According to r2SCAN, the Hf-Zr-Ti-Pt compound HfZr2TiPt4 in Pm, monoclinic has a G of 57 GPa and a modulus of elasticity in tension of 155 GPa.
According to r²SCAN+U+rVV10, Rb6Mn2ZrO2F10 in I4/mmm, tetragonal has a G of 24 GPa and a modulus of elasticity in tension of 62 GPa.